Calculations on the gas-phase reaction Hf(CH3)2Cp2 + Si(OH)(NH2)3 → Hf(OSi(NH2)3)(CH3)2Cp + CpH (second reactant: a molecular model of a silanol on nitride; surface modeled: silicon nitride) with ωB97X-D3(BJ) (remark: the new group bends back onto the metal, which a surface may not allow) yield a d(Hf–O) of the new bond in the first product of 2.03 Å, a Mayer bond order (MBO) of the newly formed Hf–O bond in the first product of 0.87 and a Hirshfeld charge q(Hf) in the first product of 0.62 e.